Formula & Symmetry & Functional & Formation energy [eV per atom] \\
\hline
TlGa3AlP5 & R3m & PET-MAD-S 1.6+D3(BJ) (machine-learned potential) & -0.4 \\